Calculated properties

At the HSE level, Z-phase TaCrN (P4/nmm, #129) shows an elastic constant C33 of 555.8 GPa, an elastic constant C44 of 156.1 GPa, a Poisson's ratio (Hill average) of 0.240, a longitudinal speed of sound in a polycrystal of 6.989 km/s, a transverse speed of sound in a polycrystal of 4.088 km/s and an elastic Debye temperature of 609.0 K.